compound, space group, system, theory, remark, result
4H-SiC, P63mc, "P on Si's site next to interstitial H, 4H polytype, charge 0, Cs symmetry", r2SCAN, -, bond length r(H–P) in the defect centre 1.587 Å; net integrated spin magnetization 0 μB
the gas-phase addition MoOCl4 + SiH4 → MoH(SiH3O)Cl4, -, -, CCSD(T)//ωB97X-D3(BJ), "not checked against measurements; a species has a lower, rearranged form", ΔH_r(T = 298 K) 12.8 kJ mol⁻¹
Zr substituting for Ni at the Σ9 (221)[1-10] symmetric tilt grain boundary in CsCl-type NiAl, -, "one Zr atom per 0.25 nm² of boundary, pulled along its normal at 0 K with the lateral lattice held, 56-site bicrystal 4.0 Å across at its narrowest with boundaries 14 Å apart, strain counted from the clean bicrystal's length", r2SCAN, a lower structure of the boundary may exist, "distance between the Al-Ni neighbours that the load stretches most (at 0% strain) 2.61 Å; radius of the largest cavity at a strain of 0%, from its centre to the nearest nucleus 2.0 Å; radius of the largest cavity at a strain of 18%, from its centre to the nearest nucleus 2.6 Å; largest lateral slip between neighbouring atoms (at 18% strain) 0.5 Å"
"deposition reaction Mo(CO)₆ + Si₂H₆ → MoSi₂ + 6 CO + 3 H₂ (solid MoSi₂, all other species gaseous)", -, -, rev-vdW-DF2, "this method missed its lab check, putting depositions too far uphill", "reaction energy (electronic) 3.16 eV; thermodynamic driving force as ΔG of reaction at 200 °C, each gas at 1 bar -1.55 eV; thermodynamic driving force as ΔG of reaction at 300 °C, each gas at 1 bar -2.44 eV; thermodynamic driving force as ΔG of reaction at 400 °C, each gas at 1 bar -3.32 eV"